- reaction Al(acac)(CH3)2* → Al(acac)(CH3)* + CH3* on Rh(111), acac: acetylacetonate: harmonic transition-state theory on r2SCAN+rVV10//rev-vdW-DF2 (remark: the same calculation in rev-vdW-DF2 missed its lab check on barriers; the slab's lower magnetic state isn't used) 300 °C reverse rate constant per site at unit coverages, log10(k/s⁻¹) 8.4, log10 of the reactive sticking probability at 300 °C 0.0
- CCCC* → 2 C2* on the Ru/Si-terminated (110) surface of CsCl-type RuSi: harmonic transition-state theory on RPBE//rev-vdW-DF2 300 °C reverse rate constant per site at unit coverages, log10(k/s⁻¹) 4.4
- dissociation of BH₂N(C(CH₃)(NCH₃))(CH₃)* into BHN(C(CH₃)(NCH₃))(CH₃)* and H* on Ru(10-15): harmonic transition-state theory on r2SCAN+rVV10//rev-vdW-DF2 (remark: the same calculation in rev-vdW-DF2 missed its lab check on barriers; a bond is so stretched that an adsorbate may be little more than its pieces) 300 °C reverse rate constant per site at unit coverages, log10(k/s⁻¹) 7.3
- the reaction SiHN(CH3)2* → SiN(CH3)2* + H* on Si-terminated NbSi2(10-12): harmonic transition-state theory on r2SCAN+rVV10//rev-vdW-DF2 (remark: the same calculation in rev-vdW-DF2 missed its lab check on barriers) 300 °C reverse rate constant per site at unit coverages, log10(k/s⁻¹) 8.6